When interstitial Re (Re$_\text{i}$) diffusion in hexagonal HfB$_{2}$ (hafnium diboride) in P6/mmm is calculated with RPBE on r²SCAN geometries (remark: not checked against measurements), the migration barrier (within the (001) plane) is 2.92 eV, the migration barrier (in all three dimensions) is 3.17 eV, the energy of the true interstitial above the lowest form, where it takes a host atom's site is 2.01 eV and the migration barrier as a true interstitial, never resting on a host atom's site is 1.15 eV.
We ran RPBE on r²SCAN geometries on Nb diffusing by the vacancy mechanism in orthorhombic IrSi (iridium monosilicide) in Pnma (Ir-substitutional, in a pair with V_Ir, axes chosen so that c > a > b) (remark: not checked against measurements; an upper bound; activation energies built on it missed their lab check) and found that its migration barrier (along [010]) is 2.81 eV, its upper bound on the migration barrier (within the (001) plane) is 3.20 eV, its upper bound on the migration barrier (in all three dimensions) is 3.20 eV and its top of the highest hop in which the guest moves (above the lowest guest-vacancy pair) is 2.64 eV.
We ran PBEsol on r²SCAN geometries on Al diffusing by the vacancy mechanism in orthorhombic TiSi (titanium monosilicide) in Pnma (on the Si site, paired with a V_Si, axes b < c < a) (remark: not checked against measurements; activation energies built on it missed their lab check) and found that its migration barrier (along [100]) is 2.90 eV, its upper bound on the migration barrier (in all three dimensions) is 3.04 eV and its top of the highest hop in which the guest moves (above the lowest guest-vacancy pair) is 2.85 eV.
When diffusion of the Si self-interstitial along the coincidence interface of B20 CoSi(001) with bcc Ta(110) (matched at 6:15 surface cells, rotated by 1°, Ta strained by 2.7% and -3.2%) is calculated with RPBE (remark: the same calculation in r2SCAN missed its lab check; an idealized interface; not relaxed in its magnetic state; the interface was relaxed in a higher electronic state), the migration barrier (along [100]) is 1.54 eV and the migration barrier (along [010]) is 1.54 eV.
When V migration by the interstitial mechanism in Ti2N in P42/mnm is calculated with r2SCAN (remark: not checked against measurements), the migration barrier (along [001]) is 0.40 eV, the migration barrier (in all three dimensions) is 1.45 eV and the solution energy at the highest saddle (against bulk V) is 5.13 eV.
We ran PBEsol on r²SCAN geometries on Na diffusing by the vacancy mechanism in cubic RhAl (rhodium aluminide) in Pm$\bar{3}$m (on the Rh sublattice, in a pair with one Rh vacancy) (remark: not checked against measurements; an upper bound; activation energies built on it missed their lab check) and found that its migration barrier (in all three dimensions) is 3.50 eV and its top of the highest hop in which the guest moves (above the lowest guest-vacancy pair) is 1.58 eV.
When interstitial vanadium diffusion in cubic NiSi$_{2}$ (nickel disilicide) in Fm$\bar{3}$m is calculated with optB86b-vdW on r²SCAN geometries (remark: not checked against measurements; a lower path may be missing), the migration barrier (in all three dimensions) is 5.24 eV and the solution energy at the highest saddle (against bulk V) is 4.70 eV.
When Ga migration by the vacancy mechanism in ZrN in Fm-3m (on N's site, paired with a vacancy of N) is calculated with optB86b-vdW on r²SCAN geometries (remark: not checked against measurements; activation energies built on it missed their lab check), the migration barrier (in all three dimensions) is 3.25 eV and the top of the highest hop in which the guest moves (above the lowest guest-vacancy pair) is 3.16 eV.
We ran r2SCAN on interstitial Ni (Ni$_\text{i}$) diffusion in hexagonal MoC (molybdenum monocarbide) in P$\bar{6}$m2 (remark: not checked against measurements) and found that its migration barrier (within the (001) plane) is 2.75 eV, its upper bound on the migration barrier (in all three dimensions) is 4.45 eV and its solution energy at the highest saddle (against bulk Ni) is 7.75 eV.
We ran r2SCAN on Cd migration by the vacancy mechanism in WC in P-6m2 (on C's site, paired with a vacancy of C) (remark: not checked against measurements; an upper bound; activation energies built on it missed their lab check) and found that its migration barrier (within the (001) plane) is 3.35 eV, its upper bound on the migration barrier (in all three dimensions) is 4.98 eV and its top of the highest hop in which the guest moves (above the lowest guest-vacancy pair) is 1.74 eV.
We ran RPBE on diffusion of the interstitial H in bulk tetragonal MoSi2 (remark: the same calculation in r2SCAN missed its lab check) and found that its migration barrier is 0.36 eV.
When Cu diffusing by the vacancy mechanism in cubic Al (aluminum) in Fm$\bar{3}$m (on the Al sublattice, in a pair with one Al vacancy) is calculated with RPBE on r²SCAN geometries (remark: not checked against measurements), the migration barrier (in all three dimensions) is 0.51 eV, the top of the highest hop in which the guest moves (above the lowest guest-vacancy pair) is 0.51 eV and the solute-vacancy binding energy (positive if they attract) is -0.03 eV.
When interstitial Re (Re$_\text{i}$) diffusion in cubic TiN (titanium nitride) in Fm$\bar{3}$m is calculated with PBEsol on r²SCAN geometries (remark: not checked against measurements), the migration barrier (in all three dimensions) is 1.35 eV and the solution energy at the highest saddle (against bulk Re) is 12.43 eV.
When diffusion of the pair of substitutional As and a vacancy on Si sites in bulk fluorite CoSi2 is calculated with r2SCAN (remark: not checked against measurements), the migration barrier is 2.01 eV.
When diffusion of the pair of substitutional Cu and a vacancy on Ni sites along the Σ5 (210)[001] symmetric tilt grain boundary in CsCl-type NiAl is calculated with r2SCAN (remark: not checked against measurements; a lower path may exist), the migration barrier (along [001]) is 1.88 eV, the migration barrier (along [1-20]) is 2.32 eV, the migration barrier in the easiest direction minus the bulk's is -0.95 eV and the migration barrier in the easiest direction minus the bulk's, plus the segregation energy is -1.29 eV.
When vacancy-mediated diffusion of substitutional Mo paired with a vacancy on the Al sublattice along the Σ3 (112)[1$\bar{1}$0] symmetric tilt boundary of CsCl-type IrAl is calculated with r2SCAN (remark: not checked against measurements; not relaxed in its magnetic state), the migration barrier (along [1-10]) is 2.81 eV.
We ran r2SCAN on Cd migration by the vacancy mechanism in Ta2C in P-3m1 (on Ta's site, paired with a vacancy of Ta) (remark: not checked against measurements; activation energies built on it missed their lab check) and found that its migration barrier (within the (001) plane) is 4.02 eV, its upper bound on the migration barrier (in all three dimensions) is 6.43 eV and its top of the highest hop in which the guest moves (above the lowest guest-vacancy pair) is 2.26 eV.
We ran RPBE on diffusion of the interstitial N along the coincidence interface of Al-terminated θ-CuAl2(001) with TiN(001) (1:4 lattice match, 0° rotation, strains of 0.3% and 0.3% in TiN) (remark: the same calculation in r2SCAN missed its lab check; an idealized interface) and found that its migration barrier (along [010]) is 1.63 eV, its migration barrier (along [-100]) is 1.63 eV, its migration barrier in the easiest direction minus the bulk's is 0.14 eV and its migration barrier in the easiest direction minus the bulk's, plus the segregation energy is 0.18 eV.
When Rh diffusing by the vacancy mechanism in hexagonal Ru (ruthenium) in P6$_{3}$/mmc (on the Ru sublattice, in a pair with one Ru vacancy) is calculated with PBEsol on r²SCAN geometries (remark: not checked against measurements), the migration barrier (within the (001) plane) is 2.42 eV, the upper bound on the migration barrier (in all three dimensions) is 2.45 eV, the top of the highest hop in which the guest moves (above the lowest guest-vacancy pair) is 2.30 eV and the solute-vacancy binding energy (positive if they attract) is 0.12 eV.
When In migration by the interstitial mechanism in rhombohedral LaAlO3 in R-3c (path: the lowest for long-range travel within one plane, charge +1) is calculated with r2SCAN (remark: depends on the cell's size; not checked against measurements), the migration barrier is 1.11 eV.
When diffusion of the pair of substitutional S and a vacancy on Al sites along the coincidence interface of Al3Sc(111) with Si-terminated 3C-SiC(111) (4:13 lattice match, 13.9° rotation, strains of 4.1% and 4.1% in SiC) is calculated with PBEsol (remark: the same calculation in r2SCAN missed its lab check; an idealized interface; a lower path may exist), the migration barrier (along [10-1]) is 1.83 eV, the migration barrier (along [-12-1]) is 1.83 eV, the migration barrier in the easiest direction minus the bulk's is 0.48 eV and the migration barrier in the easiest direction minus the bulk's, plus the segregation energy is -1.27 eV.
We ran RPBE on diffusion of the pair of substitutional Cl and a vacancy on Si sites along the (101) twin boundary in MnP-type NiSi (remark: not checked against measurements) and found that its migration barrier (along [010]) is 1.83 eV, its migration barrier (along [-101]) is 1.70 eV, its migration barrier in the easiest direction minus the bulk's is 0.42 eV and its migration barrier in the easiest direction minus the bulk's, plus the segregation energy is -0.36 eV.
When diffusion of the pair of substitutional Zr and a vacancy on Al sites in bulk L12 Al3Sc is calculated with PBEsol (remark: not checked against measurements), the migration barrier is 1.06 eV.
We ran RPBE on r²SCAN geometries on Si diffusing by the vacancy mechanism in cubic RuAl (ruthenium aluminide) in Pm$\bar{3}$m (begun from Si on an Ru site and an Ru vacancy, lowest pair configuration with Si relocated to an Al site) (remark: not checked against measurements; activation energies built on it missed their lab check) and found that its migration barrier (in all three dimensions) is 1.96 eV and its top of the highest hop in which the guest moves (above the lowest guest-vacancy pair) is 1.94 eV.